First-principles data

With LAK on r²SCAN geometries, we obtain for an O atom (bonded to 1 In, 1 Ga and 1 Zn at 1.85 to 2.17 Å) in amorphous In-Ga-Zn oxide (In:Ga:Zn = 3:2:1) (defect-free, quenched sample 4) (remark: such values missed their lab check; a learned potential made the glass) a ¹⁷O quadrupole coupling constant (C_Q) of 5.23 MHz.
With r2SCAN meta-GGA, we obtain for an O atom (bonded to 2 In and 1 Ga; 2.93 Å from the defect) at interstitial H (charge -1; as H on metal; nearest metals Ga at 1.7 Å, In at 1.8 Å, Ga at 2.7 Å, In at 3.1 Å and Ga at 3.3 Å) in amorphous oxide of In and Ga in the atomic ratio 1:1 (remark: such values missed their lab check; a learned potential made the glass; usually not the lowest form at this charge; includes a lasting rearrangement of the glass) a ¹⁷O quadrupole coupling constant (C_Q) of 5.92 MHz and an asymmetry ηQ of the quadrupole coupling tensor of 0.21.
With r2SCAN meta-GGA, we obtain for an O atom (bonded to 3 Ga; 2.28 Å from the defect) at an O vacancy (charge +2; the missing O was bonded to 2 Ga and 2 Zn; nearest metals Ga at 2.1 Å, Zn at 2.2 Å, Ga at 2.4 Å, Ga at 3.5 Å and Zn at 3.5 Å) in amorphous oxide of Ga and Zn in the atomic ratio 2:1 (remark: such values missed their lab check; a learned potential made the glass; includes a lasting rearrangement of the glass) a ¹⁷O quadrupole coupling constant (C_Q) of 4.20 MHz and an asymmetry ηQ of the quadrupole coupling tensor of 0.49.
Calculations on an O atom (bonded to 3 Ga; to 2 Ga without the defect; 2.98 Å from the defect) at interstitial H (charge -1; as H on metal; nearest metals Ga at 1.6 Å, In at 2.5 Å, Ga at 2.7 Å, Ga at 2.8 Å and In at 3.5 Å) in amorphous In-Ga oxide (In:Ga = 1:2) with LAK on r²SCAN geometries (remark: such values missed their lab check; a learned potential made the glass; usually not the lowest form at this charge; includes a lasting rearrangement of the glass) yield a ¹⁷O quadrupole coupling constant (C_Q) of 4.89 MHz.
Calculations on an O atom (bonded to 3 Ga at 1.84 to 1.94 Å) (the highest in coupling of 3 such) in amorphous-phase Ga2O3 (quenched, defect-free, sample ID 7) with r²SCAN with semicore states (remark: such values missed their lab check; a learned potential made the glass) yield a ¹⁷O quadrupole coupling constant (C_Q) of 6.95 MHz.
With LAK on r²SCAN geometries, we obtain for an O atom (bonded to 1 In and 2 Ga; 3.19 Å from the defect) at interstitial H (charge +1; as a hydroxyl; nearest metals Ga at 2.5 Å, In at 2.6 Å, In at 2.8 Å, In at 2.8 Å and In at 3.1 Å) in amorphous In-Ga-Zn oxide (In:Ga:Zn = 2:3:1) (remark: such values missed their lab check; a learned potential made the glass) a ¹⁷O quadrupole coupling constant (C_Q) of 4.63 MHz.
With HSE06 on r²SCAN geometries, we obtain for an O atom (bonded to 4 Zn; 3.45 Å from the defect) at an O vacancy (charge +2; the missing O was bonded to 1 In and 3 Zn; nearest metals Zn at 2.1 Å, Zn at 2.1 Å, In at 2.5 Å, Zn at 2.8 Å and In at 3.3 Å) in amorphous oxide of In and Zn in the atomic ratio 1:3 (remark: such values missed their lab check; a learned potential made the glass) a ¹⁷O quadrupole coupling constant (C_Q) of -1.85 MHz.
With r2SCAN meta-GGA, we obtain for an O atom (bonded to 3 Ga and 1 Zn; to 2 Ga and 1 Zn without the defect; 2.74 Å from the defect) at an O vacancy holding one H (charge +1; as H on metal; the missing O was bonded to 3 Ga; nearest metals Ga at 1.6 Å, Ga at 1.9 Å, Ga at 3.0 Å, Ga at 3.2 Å and Ga at 3.6 Å) in amorphous oxide of Ga and Zn in the atomic ratio 5:1 (remark: such values missed their lab check; a learned potential made the glass; includes a lasting rearrangement of the glass) a ¹⁷O quadrupole coupling constant (C_Q) of 1.94 MHz and an asymmetry ηQ of the quadrupole coupling tensor of 0.86.
Calculations on an O atom (bonded to 1 In and 2 Ga; 3.19 Å from the defect) at an O vacancy holding one H (charge -1; as H on metal; the missing O was bonded to 3 Ga; nearest metals Ga at 1.6 Å, Ga at 1.8 Å, Ga at 2.5 Å, Ga at 3.4 Å and Ga at 3.6 Å) in amorphous oxide of In and Ga in the atomic ratio 1:5 with HSE06 on r²SCAN geometries (remark: such values missed their lab check; a learned potential made the glass; metals trap two of the electrons, and in HSE06 such forms are almost never as stable as charge +1) yield a ¹⁷O quadrupole coupling constant (C_Q) of 7.78 MHz.
Calculations on an O atom (bonded to 2 Ga and 1 Zn; 2.73 Å from the defect) at interstitial H (charge -1; as a hydroxyl; nearest metals Ga at 2.4 Å, In at 2.5 Å, Ga at 2.5 Å, Zn at 2.6 Å and Zn at 2.6 Å) in amorphous In-Ga-Zn-O (In:Ga:Zn = 5:1:6) with HSE06 on r²SCAN geometries (remark: such values missed their lab check; a learned potential made the glass; it may ionize in a larger cell; metals trap two of the electrons, and in HSE06 such forms are almost never as stable as charge +1; includes a lasting rearrangement of the glass) yield a ¹⁷O quadrupole coupling constant (C_Q) of 5.36 MHz.
Calculations on an O atom (bonded to 3 In and 2 Zn; to 3 In and 1 Zn without the defect; 2.79 Å from the defect) at an O vacancy holding one H (charge +1; as H on metal; the missing O was bonded to 2 In and 2 Zn; nearest metals Zn at 2.2 Å, Zn at 2.3 Å, In at 2.3 Å, In at 2.6 Å and In at 3.0 Å) in amorphous oxide of In and Zn in the atomic ratio 2:1 with LAK on r²SCAN geometries (remark: such values missed their lab check; a learned potential made the glass) yield a ¹⁷O quadrupole coupling constant (C_Q) of -1.27 MHz.
With HSE06 on r²SCAN geometries, we obtain for an O atom (of a hydroxyl; neighbours Zn at 1.97 Å (which has 4 O), In at 2.14 Å (6 O); H at 1.004 Å; 1.0 Å from the defect) at interstitial H (charge -1; as a hydroxyl; nearest metals Zn at 2.3 Å, In at 2.5 Å, Zn at 2.6 Å, In at 2.8 Å and In at 2.8 Å) in amorphous In-Ga-Zn-O (In:Ga:Zn = 2:1:3) (remark: such values missed their lab check; a learned potential made the glass; it may ionize in a larger cell; metals trap two of the electrons, and in HSE06 such forms are almost never as stable as charge +1) a ¹⁷O quadrupole coupling constant (C_Q) of 5.43 MHz and an asymmetry ηQ of the quadrupole coupling tensor of 0.12.
Calculations on an O atom (bonded to 2 Ga and 2 Zn; 3.44 Å from the defect) at an O vacancy (charge +2; the missing O was bonded to 1 Ga and 3 Zn; nearest metals Ga at 2.1 Å, Zn at 2.7 Å, Zn at 2.8 Å, Zn at 2.9 Å and Ga at 3.2 Å) in amorphous oxide of Ga and Zn in the atomic ratio 1:1 with LAK on r²SCAN geometries (remark: such values missed their lab check; a learned potential made the glass; includes a lasting rearrangement of the glass) yield a ¹⁷O quadrupole coupling constant (C_Q) of -1.09 MHz.
Calculations on an O atom (bonded to 4 In; 3.48 Å from the defect) (the higher in coupling of 2 such) at an O vacancy (charge +2; the missing O was bonded to 3 In; nearest metals In at 2.2 Å, In at 2.3 Å, In at 2.4 Å, In at 3.1 Å and In at 3.2 Å) in amorphous-phase In2O3 with HSE06 on r²SCAN geometries (remark: such values missed their lab check; a learned potential made the glass; the sign means little, as η is near 1) yield a ¹⁷O quadrupole coupling constant (C_Q) of 2.59 MHz.
With LAK on r²SCAN geometries, we obtain for an O atom (bonded to 2 Ga and 1 Zn; to 3 Ga and 1 Zn without the defect; 3.37 Å from the defect) at an O vacancy holding one H (charge -1; as H on metal; the missing O was bonded to 1 In, 2 Ga and 1 Zn; nearest metals Ga at 1.7 Å, Zn at 2.1 Å, In at 2.3 Å, Ga at 2.6 Å and Ga at 3.4 Å) in amorphous In-Ga-Zn-O (In:Ga:Zn = 1:4:1) (remark: such values missed their lab check; a learned potential made the glass; metals trap two of the electrons, and in HSE06 such forms are almost never as stable as charge +1; includes a lasting rearrangement of the glass; the sign means little, as η is near 1) a ¹⁷O quadrupole coupling constant (C_Q) of 3.55 MHz.
Calculations on an O atom (bonded to 1 In, 1 Ga and 2 Zn; 2.82 Å from the defect) at an O vacancy holding two H (charge 0; as two H on metals; the missing O was bonded to 2 In and 1 Ga; nearest metals In at 1.8 Å, Ga at 2.0 Å, In at 2.9 Å, Zn at 3.1 Å and In at 3.3 Å) in amorphous In-Ga-Zn oxide (In:Ga:Zn = 3:1:1) with r2SCAN meta-GGA (remark: such values missed their lab check; a learned potential made the glass; includes a lasting rearrangement of the glass) yield a ¹⁷O quadrupole coupling constant (C_Q) of 2.83 MHz and an asymmetry ηQ of the quadrupole coupling tensor of 0.76.
Calculations on an O atom (bonded to 2 Ga and 1 Zn; 2.50 Å from the defect) at an O vacancy holding one H (charge -1; as H on metal; the missing O was bonded to 3 Ga; nearest metals Ga at 1.7 Å, Ga at 2.0 Å, Ga at 2.2 Å, Ga at 3.0 Å and Zn at 3.3 Å) in amorphous InGaZnO4 (cooled at 3 K/ps) with HSE06 on r²SCAN geometries (remark: such values missed their lab check; a learned potential made the glass; metals trap two of the electrons, and in HSE06 such forms are almost never as stable as charge +1) yield a ¹⁷O quadrupole coupling constant (C_Q) of 5.23 MHz.
Calculations on an O atom (neighbours Ga at 1.91 Å (which has 4 O), Ga at 1.98 Å (4 O), In at 2.19 Å (5 O), In at 2.26 Å (6 O); 2.0 Å from the defect) at an O vacancy (charge +2; the missing O was bonded to 1 In and 2 Ga; nearest metals Ga at 1.8 Å, In at 2.4 Å, Ga at 2.7 Å, Ga at 3.2 Å and In at 3.6 Å) in amorphous In-Ga-Zn-O (In:Ga:Zn = 1:1:2) with r2SCAN meta-GGA (remark: such values missed their lab check; a learned potential made the glass) yield a ¹⁷O quadrupole coupling constant (C_Q) of -2.18 MHz and an asymmetry ηQ of the quadrupole coupling tensor of 0.61.
With LAK on r²SCAN geometries, we obtain for an O atom (bonded to 4 In; 3.53 Å from the defect) at interstitial H (charge -1; as a hydroxyl; nearest metals In at 2.6 Å, In at 2.6 Å, In at 3.0 Å, In at 3.0 Å and Ga at 3.2 Å) in amorphous oxide of In and Ga in the atomic ratio 3:1 (remark: such values missed their lab check; a learned potential made the glass; it may ionize in a larger cell; metals trap two of the electrons, and in HSE06 such forms are almost never as stable as charge +1; includes a lasting rearrangement of the glass) a ¹⁷O quadrupole coupling constant (C_Q) of 3.35 MHz.
Calculations on an O atom (bonded to 3 In at 2.08 to 2.13 Å) in amorphous oxide of In and Zn in the atomic ratio 1:1 (quenched, defect-free, sample ID 6) with r²SCAN with semicore states (remark: such values missed their lab check; a learned potential made the glass) yield a ¹⁷O quadrupole coupling constant (C_Q) of 5.23 MHz.
Calculations on an O atom (bonded to 2 In and 2 Zn at 1.91 to 2.46 Å) in amorphous oxide of In and Zn in the atomic ratio 1:2 (quenched, defect-free, sample ID 4) with r²SCAN with semicore states (remark: such values missed their lab check; a learned potential made the glass) yield a ¹⁷O quadrupole coupling constant (C_Q) of 3.81 MHz.
With r2SCAN meta-GGA, we obtain for an O atom (bonded to 3 Ga; 2.81 Å from the defect) at an O vacancy holding two H (charge 0; as two H on metals; the missing O was bonded to 1 Ga and 3 Zn; nearest metals Zn at 1.7 Å, Zn at 2.0 Å, Ga at 2.3 Å, Zn at 2.9 Å and Ga at 3.2 Å) in amorphous In-Ga-Zn-O (In:Ga:Zn = 1:3:2) (remark: such values missed their lab check; a learned potential made the glass; the sign means little, as η is near 1) a ¹⁷O quadrupole coupling constant (C_Q) of -3.65 MHz and an asymmetry ηQ of the quadrupole coupling tensor of 0.97.
With r²SCAN with semicore states, we obtain for an O atom (bonded to 3 Ga at 1.87 to 1.89 Å) in amorphous In-Ga-Zn-O (In:Ga:Zn = 1:2:1) (quenched, defect-free, sample ID 6) (remark: such values missed their lab check; a learned potential made the glass) a ¹⁷O quadrupole coupling constant (C_Q) of 6.33 MHz.
Calculations on an O atom (bonded to 2 In, 1 Ga and 1 Zn; 3.57 Å from the defect) at an O vacancy (charge +2; the missing O was bonded to 2 In, 1 Ga and 1 Zn; nearest metals Zn at 2.2 Å, Ga at 2.3 Å, In at 2.5 Å, In at 2.5 Å and Ga at 3.2 Å) in amorphous In-Ga-Zn-O (In:Ga:Zn = 4:1:1) with r2SCAN meta-GGA (remark: such values missed their lab check; a learned potential made the glass; includes a lasting rearrangement of the glass) yield a ¹⁷O quadrupole coupling constant (C_Q) of 2.91 MHz and an asymmetry ηQ of the quadrupole coupling tensor of 0.10.
With LAK on r²SCAN geometries, we obtain for an O atom (bonded to 3 In and 1 Zn; 3.24 Å from the defect) at an O vacancy (charge 0; the missing O was bonded to 2 In and 2 Zn; nearest metals In at 1.2 Å, Zn at 2.0 Å, In at 2.5 Å, Zn at 2.7 Å and Zn at 3.6 Å) in amorphous oxide of In and Zn in the atomic ratio 1:5 (remark: such values missed their lab check; a learned potential made the glass) a ¹⁷O quadrupole coupling constant (C_Q) of -2.29 MHz.
With r²SCAN with semicore states, we obtain for an O atom (bonded to 3 In and 1 Ga at 1.86 to 2.61 Å) in amorphous In-Ga-Zn-O (In:Ga:Zn = 10:1:1) (quenched, defect-free, sample ID 5) (remark: such values missed their lab check; a learned potential made the glass) a ¹⁷O quadrupole coupling constant (C_Q) of 2.57 MHz.
With r2SCAN meta-GGA, we obtain for an O atom (bonded to 1 In and 3 Zn; 2.70 Å from the defect) at an O vacancy holding one H (charge -1; as H on metal; the missing O was bonded to 3 In and 1 Zn; nearest metals In at 2.1 Å, Zn at 2.3 Å, In at 2.4 Å, In at 2.4 Å and In at 3.1 Å) in amorphous In-Ga-Zn oxide (In:Ga:Zn = 1:3:6) (remark: such values missed their lab check; a learned potential made the glass; it may ionize in a larger cell; metals trap two of the electrons, and in HSE06 such forms are almost never as stable as charge +1) a ¹⁷O quadrupole coupling constant (C_Q) of -2.50 MHz and an asymmetry ηQ of the quadrupole coupling tensor of 0.61.
Calculations on an O atom (bonded to 1 Ga and 3 Zn; 3.89 Å from the defect) at an O vacancy (charge +2; the missing O was bonded to 1 Ga and 3 Zn; nearest metals Zn at 2.5 Å, Zn at 2.7 Å, Zn at 2.8 Å, Zn at 2.9 Å and Ga at 3.0 Å) in amorphous Ga-Zn oxide (Ga:Zn = 1:2) with r2SCAN meta-GGA (remark: such values missed their lab check; a learned potential made the glass; includes a lasting rearrangement of the glass) yield a ¹⁷O quadrupole coupling constant (C_Q) of -3.49 MHz and an asymmetry ηQ of the quadrupole coupling tensor of 0.56.
Calculations on an O atom (bonded to 3 In and 1 Zn; 2.87 Å from the defect) at an O vacancy holding one H (charge -1; as H on metal; the missing O was bonded to 3 In; nearest metals In at 1.8 Å, In at 2.1 Å, In at 2.4 Å, In at 3.4 Å and In at 3.6 Å) in amorphous oxide of In and Zn in the atomic ratio 5:1 with r2SCAN meta-GGA (remark: such values missed their lab check; a learned potential made the glass; it may ionize in a larger cell; metals trap two of the electrons, and in HSE06 such forms are almost never as stable as charge +1; the sign means little, as η is near 1) yield a ¹⁷O quadrupole coupling constant (C_Q) of -3.41 MHz and an asymmetry ηQ of the quadrupole coupling tensor of 0.95.
Calculations on an O atom (bonded to 3 In and 1 Zn; 3.10 Å from the defect) at an O vacancy with one H 3.7 Å away (charge -1; as H on metal; the missing O was bonded to 1 In, 1 Ga and 2 Zn; the metals nearest to the vacant site are Zn at 1.6 Å, In at 2.0 Å, In at 2.2 Å, Zn at 2.3 Å and Ga at 3.0 Å) in amorphous In-Ga-Zn oxide (In:Ga:Zn = 4:2:3) with HSE06 on r²SCAN geometries (remark: such values missed their lab check; a learned potential made the glass; it may ionize in a larger cell; metals trap two of the electrons, and in HSE06 such forms are almost never as stable as charge +1) yield a ¹⁷O quadrupole coupling constant (C_Q) of 2.81 MHz.
Calculations on an O atom (bonded to 5 In; 3.02 Å from the defect) at interstitial H (charge -1; as a hydroxyl; nearest metals Ga at 2.6 Å, In at 2.7 Å, In at 2.7 Å, In at 2.8 Å and Ga at 3.0 Å) in amorphous In-Ga oxide (In:Ga = 2:1) with r2SCAN meta-GGA (remark: such values missed their lab check; a learned potential made the glass; it may ionize in a larger cell; metals trap two of the electrons, and in HSE06 such forms are almost never as stable as charge +1) yield a ¹⁷O quadrupole coupling constant (C_Q) of 2.04 MHz and an asymmetry ηQ of the quadrupole coupling tensor of 0.37.